Q: What does r2SCAN give for amorphous iron-phosphorus (82 at.% Fe and 18 at.% P) (remark: a learned potential made the glass; some cells are partly ordered; this method failed its lab check)?
A: The lattice thermal conductivity at 300 K is 0.93 W m⁻¹ K⁻¹.

Task: estimate the r2SCAN result for amorphous iron-boron (65 at.% Fe and 35 at.% B) (remark: a learned potential made the glass; this method failed its lab check).
Answer: lattice thermal conductivity at 300 K 0.84 W m⁻¹ K⁻¹

Task: estimate the r2SCAN result for amorphous cobalt-zirconium-boron-phosphorus (56 at.% Co, 12 at.% Zr, 11 at.% B and 21 at.% P) (remark: a learned potential made the glass; this method failed its lab check).
Answer: lattice thermal conductivity at 300 K 0.69 W m⁻¹ K⁻¹

Q: What does r2SCAN give for amorphous Fe67B28C5 (remark: a learned potential made the glass; this method failed its lab check)?
A: The lattice thermal conductivity at 300 K is 0.84 W m⁻¹ K⁻¹.

Q: What does r2SCAN give for amorphous cobalt-nickel-hafnium (59 at.% Co, 22 at.% Ni and 19 at.% Hf) (remark: a learned potential made the glass; some cells are partly ordered; this method failed its lab check)?
A: The lattice thermal conductivity at 300 K is 0.63 W m⁻¹ K⁻¹.

Q: What does r2SCAN give for amorphous Fe71B23Ge6 (remark: a learned potential made the glass; this method failed its lab check)?
A: The lattice thermal conductivity at 300 K is 0.87 W m⁻¹ K⁻¹.

Task: estimate the r2SCAN result for amorphous iron-cobalt-zirconium (62 at.% Fe, 28 at.% Co and 10 at.% Zr) (remark: a learned potential made the glass; some cells are partly ordered; this method failed its lab check).
Answer: lattice thermal conductivity at 300 K 0.87 W m⁻¹ K⁻¹

Q: What does r2SCAN give for amorphous cobalt-iron-boron (45 at.% Co, 21 at.% Fe and 34 at.% B) (remark: a learned potential made the glass; this method failed its lab check)?
A: The lattice thermal conductivity at 300 K is 0.88 W m⁻¹ K⁻¹.

Task: estimate the r2SCAN result for amorphous iron-tungsten-hafnium-phosphorus (68 at.% Fe, 12 at.% W, 11 at.% Hf and 9 at.% P) (remark: a learned potential made the glass; this method failed its lab check).
Answer: lattice thermal conductivity at 300 K 0.56 W m⁻¹ K⁻¹

Q: What does r2SCAN give for amorphous iron-cobalt-boron (77 at.% Fe, 10 at.% Co and 13 at.% B) (remark: a learned potential made the glass; this method failed its lab check)?
A: The lattice thermal conductivity at 300 K is 0.98 W m⁻¹ K⁻¹.

Q: What does r2SCAN give for amorphous Co61B34Fe5 (remark: a learned potential made the glass; this method failed its lab check)?
A: The lattice thermal conductivity at 300 K is 0.90 W m⁻¹ K⁻¹.

Task: estimate the r2SCAN result for amorphous Fe82B14Si4 (remark: a learned potential made the glass; this method failed its lab check).
Answer: lattice thermal conductivity at 300 K 0.94 W m⁻¹ K⁻¹

Q: What does r2SCAN give for amorphous iron-cobalt-tantalum (54 at.% Fe, 34 at.% Co and 12 at.% Ta) (remark: a learned potential made the glass; this method failed its lab check)?
A: The lattice thermal conductivity at 300 K is 0.75 W m⁻¹ K⁻¹.

Task: estimate the r2SCAN result for amorphous iron-cobalt-boron (42 at.% Fe, 34 at.% Co and 24 at.% B) (remark: a learned potential made the glass; this method failed its lab check).
Answer: lattice thermal conductivity at 300 K 0.93 W m⁻¹ K⁻¹

Task: estimate the r2SCAN result for amorphous iron-nickel-boron (51 at.% Fe, 34 at.% Ni and 15 at.% B) (remark: a learned potential made the glass; this method failed its lab check).
Answer: lattice thermal conductivity at 300 K 0.94 W m⁻¹ K⁻¹

Task: estimate the r2SCAN result for amorphous iron-nickel-phosphorus (69 at.% Fe, 17 at.% Ni and 14 at.% P) (remark: a learned potential made the glass; some cells are partly ordered; this method failed its lab check).
Answer: lattice thermal conductivity at 300 K 0.90 W m⁻¹ K⁻¹

Task: estimate the r2SCAN result for amorphous iron-gallium-boron (56 at.% Fe, 9 at.% Ga and 35 at.% B) (remark: a learned potential made the glass; this method failed its lab check).
Answer: lattice thermal conductivity at 300 K 0.72 W m⁻¹ K⁻¹

Task: estimate the r2SCAN result for amorphous cobalt-zirconium-aluminum-silicon (74 at.% Co, 11 at.% Zr, 10 at.% Al and 5 at.% Si) (remark: a learned potential made the glass; this method failed its lab check).
Answer: lattice thermal conductivity at 300 K 0.84 W m⁻¹ K⁻¹

Task: estimate the r2SCAN result for amorphous Fe67Zr20B13 (remark: a learned potential made the glass; this method failed its lab check).
Answer: lattice thermal conductivity at 300 K 0.71 W m⁻¹ K⁻¹

Q: What does r2SCAN give for amorphous zirconium-cobalt (66.7 at.% Zr and 33.3 at.% Co) (remark: a learned potential made the glass; this method failed its lab check)?
A: The lattice thermal conductivity at 300 K is 0.63 W m⁻¹ K⁻¹.

Q: What does r2SCAN give for amorphous cobalt-hafnium-silicon (70 at.% Co, 15 at.% Hf and 15 at.% Si) (remark: a learned potential made the glass; this method failed its lab check)?
A: The lattice thermal conductivity at 300 K is 0.63 W m⁻¹ K⁻¹.

Q: What does r2SCAN give for amorphous cobalt-iron-boron (73 at.% Co, 15 at.% Fe and 12 at.% B) (remark: a learned potential made the glass; this method failed its lab check)?
A: The lattice thermal conductivity at 300 K is 0.97 W m⁻¹ K⁻¹.

Task: estimate the r2SCAN result for amorphous cobalt-scandium-boron (81 at.% Co, 12 at.% Sc and 7 at.% B) (remark: a learned potential made the glass; this method failed its lab check).
Answer: lattice thermal conductivity at 300 K 0.92 W m⁻¹ K⁻¹

Q: What does r2SCAN give for non-crystalline iron-boron-phosphorus (56 at.% Fe, 20 at.% B and 24 at.% P) (remark: a learned potential made the glass; this method failed its lab check)?
A: The lattice thermal conductivity at 300 K is 0.76 W m⁻¹ K⁻¹.

Q: What does r2SCAN give for amorphous iron-nickel-boron-carbon (68 at.% Fe, 12 at.% Ni, 12 at.% B and 8 at.% C) (remark: a learned potential made the glass; this method failed its lab check)?
A: The lattice thermal conductivity at 300 K is 0.91 W m⁻¹ K⁻¹.

Q: What does r2SCAN give for amorphous cobalt-hafnium-molybdenum-boron (73 at.% Co, 13 at.% Hf, 8 at.% Mo and 6 at.% B) (remark: a learned potential made the glass; this method failed its lab check)?
A: The lattice thermal conductivity at 300 K is 0.68 W m⁻¹ K⁻¹.

Q: What does r2SCAN give for amorphous Co75B20W5 (remark: a learned potential made the glass; this method failed its lab check)?
A: The lattice thermal conductivity at 300 K is 0.80 W m⁻¹ K⁻¹.

Q: What does r2SCAN give for amorphous Co60Si20Zr12Mo8 (remark: a learned potential made the glass; this method failed its lab check)?
A: The lattice thermal conductivity at 300 K is 0.72 W m⁻¹ K⁻¹.

Q: What does r2SCAN give for amorphous iron-cobalt-silicon-boron (61 at.% Fe, 16 at.% Co, 11 at.% Si and 12 at.% B) (remark: a learned potential made the glass; this method failed its lab check)?
A: The lattice thermal conductivity at 300 K is 0.92 W m⁻¹ K⁻¹.

Q: What does r2SCAN give for amorphous iron-cobalt-silicon-boron (48 at.% Fe, 22 at.% Co, 19 at.% Si and 11 at.% B) (remark: a learned potential made the glass; this method failed its lab check)?
A: The lattice thermal conductivity at 300 K is 0.85 W m⁻¹ K⁻¹.

Task: estimate the r2SCAN result for amorphous cobalt-iron-boron (44 at.% Co, 43 at.% Fe and 13 at.% B) (remark: a learned potential made the glass; this method failed its lab check).
Answer: lattice thermal conductivity at 300 K 0.96 W m⁻¹ K⁻¹

Q: What does r2SCAN give for amorphous Fe73B17Cr10 (remark: a learned potential made the glass; this method failed its lab check)?
A: The lattice thermal conductivity at 300 K is 0.94 W m⁻¹ K⁻¹.